compound  symmetry  functional  remark  formation energy [eV/atom]
Ag2SiSeTe2  Cmc2_1, no. 36  HSE06  -  -0.22
Zr3PdNi3P4  Pm  HSE06  doubtful: it includes the strain energy of another functional's geometry  -1.13
Ag2CdSiSe2Te2  Fmm2, no. 42  LDA  doubtful: it includes the strain energy of another functional's geometry  -0.16
Hf3Zr5Au8In4  Amm2  MACE-MPA-0 (machine-learned potential)  -  -0.49
Nb4BC7  P-6m2, no. 187  PET-OMAD-S (machine-learned potential)  doubtful: it relaxed to a cell whose proportions differ from the given one's by over 8%  0.39
FrLi2As  Pmmn, no. 59  TM  doubtful: it includes the strain energy of another functional's geometry  -0.58
CaPtGe  P2_13, no. 198  MS-PBEl  doubtful: it includes the strain energy of another functional's geometry  -0.88
CaY2Cu6  P6/mmm  SG4  doubtful: it includes the strain energy of another functional's geometry  -0.13
ZrIr2Cu  P4/mmm, no. 123  PBEsol  -  -0.54
YSc3GeBiTe2  Pm  PBEsol  -  -1.06
Pt2NiCu5  P-4m2, no. 115  PET-OMat-S (machine-learned potential)  -  -0.11
Sr2Sn2SeS3  Cm, no. 8  PBEsol  -  -1.32